Calculated properties

crystal & system & theory & remark & segregation energy from a substitutional site in bulk Ru (negative if bound) (most stable site) [eV] \\
\hline
hcp-Ru STGB (112̄2)[11̄00] with Si solute & 1 solute atom per 0.95 nm² & DFT (PBEsol) & the same calculation in r2SCAN missed its lab check & -0.35 \\